Cl at the (21-31) twin boundary in hcp Ru, substituting for Ru, 1.07 solute atoms per nm² by DFT (r2SCAN) → nearest-neighbor Cl-Ru distance (shortest) 2.36 Å, net atomic charge of the Cl solute from Bader analysis -0.50 e, segregation-induced normal expansion of the grain boundary, relative to the undecorated boundary 0.05 Å